Calculated properties

## tetragonal CsK2AsO4 (No. 121), (100)-oriented surface, t_film = 15.9 Å
HSE06 results
calculated band gap: 4.4 eV

## hexagonal zirconium lead phosphide Zr5Pb3P (No. 193), neutral zirconium vacancy (8-fold site), 36 atoms per supercell
BEEF-vdW results
density of states within about 0.4 eV of the Fermi level: 0.624 states/eV per atom

## tetragonal NbNi8 intermetallic (No. 139)
PBEsol results
lattice constant a: 7.487 Å
lattice constant c: 3.541 Å
density: 9.410 g/cm³
mean distance to the nearest neighbour: 2.456 Å
shortest distance between two atoms: 2.446 Å

## monoclinic TiSn4S8Se2 (No. 12), two-dimensional structure, 1L
r2SCAN+D3(BJ) results
calculated smallest direct gap: 0.959 eV

## α-NaAlH4, (101)-oriented surface, t_film = 9.0 Å
HISS results
calculated band gap: 6.0 eV

## GdBi (Fm-3m), (001) surface, 15.7 Å film
r2SCAN results
largest spin moment on one atom: 6.805 μB

## monoclinic iron bismuth fluoride FeBi2F8 (No. 12)
CHGNet 0.3.0 (machine-learned potential) results
volume: 15 Å³ per atom

## hexagonal Pt3Pd3Zn intermetallic (No. 176)
r2SCAN results
density of states within about 0.4 eV of the Fermi level: 1.226 states/eV per atom

## orthorhombic gold antimonide Au3Sb2 (No. 55)
MVS results
remark: doubtful
density of states within about 0.2 eV of the Fermi level: 0.333 states/eV per atom

## cubic thorium ruthenium phosphide ThRu4P12 (No. 204), neutral phosphorus on the ruthenium site, 34-atom supercell, referenced to the pure elements
GAM results
remark: doubtful: it includes the strain energy of another functional's geometry
formation energy: 4.1 eV

## Ba2Au3Si (Pmm2), Ga substituting for Au (next to 2 Si), 1 in 12
SevenNet-l3i5 (machine-learned potential) results
substitution energy: 0.2 eV

## tetragonal iridium gold silicide Ir2AuSi2 (No. 139), (101)-oriented surface, t_film = 10.4 Å
BEEF-vdW results
work function: 4.8 eV

## trigonal molybdenum chromium carbide MoCrC (No. 156), neutral chromium on the molybdenum site, 27 atoms per supercell
r2SCAN results
mean outward shift of the defect site's first shell of neighbours: -0.054 Å
largest shift of a host atom: 0.054 Å

## rhombohedral tantalum aluminum carbide Ta2AlC (No. 160)
MS-B86bl results
remark: doubtful: it includes the strain energy of another functional's geometry
formation energy: -0.5 eV per atom

## Cu2Bi2O2SSe (P4mm), sheet, 2 layers
rVV10 results
cleavage energy: 2.0 J/m²

## hexagonal HfPtAl intermetallic (No. 189)
rev-vdW-DF2 results
remark: doubtful: it includes the strain energy of another functional's geometry
formation energy: -1.1 eV per atom